First-principles data

Crystal & Symmetry & Theory & Total magnetic moment per atom [μ_B/atom] \\
\hline
Gd$_2$Tl$_3$Sn$_3$ & Pmmm, no. 47 & r2SCAN & 0.00 \\
Al2SiSe & I-42d & r2SCAN & 0.00 \\
rock-salt YP & - & r2SCAN+rVV10 & 0.00 \\
Cu$_2$MgSiTeSe$_3$ & Cm, no. 8 & HSE06 & 0.00 \\